amorphous indium zinc oxide with an atomic In:Zn ratio of 1:2, In atom (neighbours O at 2.08, 2.16, 2.18, 2.21, 2.28 and 2.31 Å; nearest metal Zn at 3.04 Å; 4.99 Å from the defect) at an O vacancy (charge +1; the missing O was bonded to 4 Zn; nearest metals Zn at 1.9 Å, Zn at 1.9 Å, Zn at 2.0 Å, Zn at 2.4 Å and Zn at 3.4 Å) / DFT-r2SCAN (remark: a learned potential made the glass; it may ionize in a larger cell; this form is never the stable one in HSE06) / s-projected atomic spin population (PAW sphere) 0.003 electrons / p component of the local spin magnetization in the PAW sphere 0.001 electrons / net spin of d character in the atom's projector augmented-wave sphere 0.001 electrons
amorphous Si3N4 film surface with NH2 and NH site densities of 4.3 and 4.3 nm⁻², respectively, bis(cyclopentadienyl)dimethylhafnium adsorbed on a full inhibitor layer of butanal (bound by butanal → C4H8O*; 0.9 per nm²), 1.16 nm² slab cell, gas phase at 10 Pa / transition-state theory on ωB97M-V//r²SCAN+rVV10 (remark: not checked against measurements; one patch of a glass that a learned potential made; the slab has a lower form; with estimated vibrations) / log10 of the equilibrium site occupancy (fraction of sites) by the intact molecule at 250 °C, neglecting reactions -5.1
surface reaction CHNH2* → CHNH* + H* on the Si-terminated PtSi(011) surface (axes b < a < c) / r²SCAN+rVV10//rev-vdW-DF2 (remark: not checked against measurements) / reaction energy for separately adsorbed reactants and products -0.34 eV
CH2CHC_ads → CH2_ads + CHC_ads on the Co/Si-terminated (100) face of CoSi (areal density of preadsorbed Si = 15.4 nm⁻²), lateral cell area: 1.17 nm² / rev-vdW-DF2 (remark: the barrier may be too high, as the path starts above the reactants' lowest state) / C–C distance at the transition state (breaking bond) 2.15 Å / rigid-slab imaginary frequency at the first-order saddle point, given as a positive number 304 cm^-1 / total net Bader charge of the adsorbed species in the TS geometry -2.91 e / zero-point energy correction to the forward activation energy -0.12 eV
NH2 on C6H6/Mo(110) at a precoverage of 1.1 C6H6/nm², lateral cell area: 1.75 nm² / rev-vdW-DF2 / shortest adsorbate-to-substrate N–Mo bond distance 2.18 Å / adsorbate N–H bond length 1.02 Å
HfO2(-111) (monoclinic, hydroxylated, 2.3 terminal OH nm⁻² + 2.3 bridging OH nm⁻²), Si atom (in ClSi; bonded to Cl, and to 2 O of the surface) of reacted SiCl2 (split into ClSi (on Hf and O) and Cl (on Hf)), coverage = 0.76/nm2 / PBEsol ΔSCF on r²SCAN+rVV10 geometries (remark: not checked against measurements; other products may be lower) / ΔBE(Si 2p3/2) vs. gas-phase SiCl2 (reference Si bonded to 2 Cl) -2.62 eV
gas-phase reaction e + TeHCl → TeCl + H⁺ + 2e / ωB97M-V//ωB97X-D3(BJ) (remark: not checked against measurements) / 0 K thermochemical limit for the reaction 15.99 eV
bare Mo(110) surface relative to amorphous SiO2 with 4.1 OH nm⁻², initial uptake of GaCl3 after the inhibitor aniline (100 Pa; a layer with a one-molecule gap in each cell wherever it stays), p_precursor = 10 Pa / transition-state theory on r²SCAN+rVV10 (no better than guessing on published processes) (remark: this method missed its lab check on sticking probabilities; first steps on ideal surfaces, not a film's selectivity; one patch of a glass that a learned potential made; the slab has a lower form; this approach missed its lab check on selectivity; uptake on Mo(110) may be too high) / decadic logarithm of the uptake rate ratio r(Mo(110))/r(SiO2) at 150 °C 0.0 / decadic logarithm of the uptake rate ratio r(Mo(110))/r(SiO2) at 250 °C 0.1 / decadic logarithm of the uptake rate ratio r(Mo(110))/r(SiO2) at 350 °C 0.4
anatase TiO2 with 1 B for Ti and 1 interstitial H in 8 formula units, lowest arrangement found, stress-free, space group P1, the ideal anatase cell's axes a ≤ b, single domain at 0 K and fixed strain / DFT (LDA) (remark: the same calculation in r2SCAN+rVV10 missed its lab check; the cell is polar, so this may be a frozen ferroelectric's response) / ⟨ε_s⟩ 35.5 / static κ along the a axis 41.8 / static dielectric constant along b 44.5 / c-axis static dielectric constant 20.3
4H-SiC (P63mc), Ga on C's site, 4H polytype, hexagonal (h) C site, charge -1, no free-carrier scattering, 1e20 defects/cm³ / r²SCAN + T-matrix and Boltzmann transport (remark: this method missed its lab check on dopants that give free carriers; the defect's scattering is probably a little low) / mean inverse phonon lifetime at 2 THz from defect-induced force-constant changes alone 0.13 ns⁻¹ / mean inverse phonon lifetime at 3 THz from defect-induced force-constant changes alone 0.68 ns⁻¹ / mean inverse phonon lifetime at 4 THz from defect-induced force-constant changes alone 2.3 ns⁻¹ / mean inverse phonon lifetime at 6 THz from defect-induced force-constant changes alone 18 ns⁻¹ / mean inverse phonon lifetime at 8 THz from defect-induced force-constant changes alone 160 ns⁻¹ / mean inverse phonon lifetime at 12 THz from defect-induced force-constant changes alone 98 ns⁻¹
ordered Hf0.5Zr0.5O2 (Pc, No. 7), point defect V_O, polar orthorhombic phase, Hf and Zr in alternate (001) planes, charge +1, spin 1/2, on the O site with 1 Hf and 2 Zr at a mean 2.11 Å, about C1 symmetry, nucleus: Hf with 6 O at 2.03 to 2.18 Å, 3.92 Å from the atom with the most spin / DFT-HSE06 (remark: the isotropic part lacks core polarization) / smallest-magnitude principal value of the ¹⁷⁷Hf hyperfine tensor 77.8 MHz / intermediate-magnitude principal value of the ¹⁷⁷Hf hyperfine tensor 79.2 MHz / principal component of A(¹⁷⁷Hf) with the largest absolute value 101 MHz
gaseous Re(OMe), name: methoxorhenium / binary-encounter-Bethe (BEB) theory on Hartree-Fock orbitals with an ωB97M-V threshold (remark: not checked against measurements; Hartree-Fock's electronic state may differ from DFT's) / total EI cross section (50 eV) 9.30 Å² / total EI cross section (70 eV) 9.71 Å² / total EI cross section (100 eV) 9.44 Å² / total EI cross section (200 eV) 7.58 Å² / total EI cross section (500 eV) 4.52 Å² / total EI cross section (1000 eV) 2.76 Å²